{"compound": "[ScCl(OH)(H2O)4]⁺ in aqueous solution", "system": "S = 0 state in an octahedral environment", "method": "ωB97M-V/SMD//B3LYP-D4 with no outer waters", "WBI of the Sc-Cl bond": 0.74, "bond order between scandium and coordinated OH⁻ from Wiberg analysis": 0.90, "minimum Sc–water Wiberg bond order": 0.28, "maximum Sc–OH₂ Wiberg bond index": 0.35}